Calculated properties

At the r²SCAN+rVV10 level, monoclinic SnIn2BiSe4 (space group #10) shows a R(450 nm) of 57 %, a R(550 nm) of 55 %, a R(633 nm) of 57 % and a R(650 nm) of 58 %.

According to r2SCAN, orthorhombic NiCo5Sc6 (space group #65) has a logarithmic volume derivative of the magnetic moment of 1.94 and a modulus of hydrostatic compression of 102 GPa.

At the r²SCAN+rVV10 level, monoclinic YSbAs2 (space group #6) shows a density of states at the Fermi level of 0.041 per eV per atom.

According to r²SCAN+rVV10, monoclinic Bi2Y6Sb3Te (space group #12) has an orbital-resolved DOS at EF for Te 5p (eV⁻¹ per Te atom) of 0.044.

At the r2SCAN level, monoclinic Mn3CrSc2 (space group #5) shows a Cr quadrupolar coupling constant CQ (absolute value) of 7.52 MHz and a highest pure quadrupole resonance frequency of chromium of 3.77 MHz.

According to r2SCAN, Hf2FePdBi2 (space group I-42d) has a Fe–Bi nearest-neighbor distance of 2.68 Å, a Hf–Fe nearest-neighbor distance of 2.69 Å and a Hf–Pd nearest-neighbor distance of 2.78 Å.

According to r²SCAN+U, triclinic V4O3F9 (space group #1) has a 300 K effective density of valence-band states NV of 3.9e+20 cm⁻³, a separation of the two highest valence bands in the VBM spin channel of 0.00 eV and an energy distance to the opposite-spin VBM of 2.55 eV.

According to r2SCAN, tetragonal ZnNi2Nb2 (space group #127) has a ρ × λ (worst axis) of 13.4 ×10⁻¹⁶ Ω m².

At the r2SCAN level, monoclinic Na3SiO3(OH)·H2O (space group #14) shows a formation energy per atom of -1.9 eV per atom.

According to r²SCAN+rVV10, tetragonal CrRb4S4 (space group #137) has a Cr quadrupolar coupling constant CQ (absolute value) of 5.05 MHz, a highest pure quadrupole resonance frequency of chromium of 2.53 MHz, a Vzz(S) of 5.34 ×10²¹ V/m², an EFG asymmetry (S) of 0.28, a S quadrupolar coupling constant CQ (absolute value) of 8.97 MHz and a highest pure quadrupole resonance frequency of sulfur of 4.54 MHz.

At the r2SCAN level, colquiriite AlCaLiF6 shows a bulk/shear modulus ratio of 1.91, a longitudinal speed of sound of 6.50 km s⁻¹, a transverse acoustic velocity of 3.60 km s⁻¹, an average acoustic velocity of 4.01 km s⁻¹, a characteristic Debye temperature Θ of 529 K and a theoretical minimum κL of 1.5 W/(m·K).

At the r²SCAN+U+rVV10 shifted to the HSE06 gap level, triclinic KGe2VCl8 (space group #2) shows a long-wavelength index of refraction of 1.95, a high-frequency dielectric constant ε∞ of 3.82, a real refractive index (589 nm) of 2.04, a Δn (long-wavelength limit) of 0.098, an optical birefringence at 589 nm of 0.170 and a lowest photon energy with direct absorption coefficient α_dir ≥ 1 μm⁻¹ of 2.59 eV.

According to r2SCAN, CuMnS2 (space group Cm) has a density of states at the Fermi level of 0.31 per eV per atom.

According to r2SCAN, monoclinic Zn3Pd2Hf2 (space group #12) has an orbital-resolved DOS at EF for Hf 5d (eV⁻¹ per Hf atom) of 0.91, an orbital-resolved DOS at EF for Pd 4d (eV⁻¹ per Pd atom) of 0.14 and an orbital-resolved DOS at EF for Zn 3d (eV⁻¹ per Zn atom) of 0.011.

According to HSE06, hexagonal Be3ZnKF9 (space group #188) has a computed Eg^dir of 8.82 eV and a computed Eg (with SOC) of 8.78 eV.

At the r2SCAN level, trigonal TiRbIO6 (space group #149) shows a mh* (ab plane) of 7.0 m_0 and a hole effective mass along the c axis of 20 m_0.